Calculated properties

formula & functional & remark & barrier for exchange with a surface atom [eV] \\
\hline
single Pt adatom on the Mo(100) surface & r2SCAN+rVV10 & this method missed its lab check on barriers; probably depends on the cell's size; the slab's magnetism may be an artefact & 1.099 \\
single W adatom on the Ta(110) surface whose outermost layer is one-quarter Ge & PBEsol & not checked against measurements; the adatom is metastable, as it's lower once it enters or rearranges the surface; it may sink or react before it hops; the clean slab's structure differs between functionals; the added element's arrangement is assumed & 0.528 \\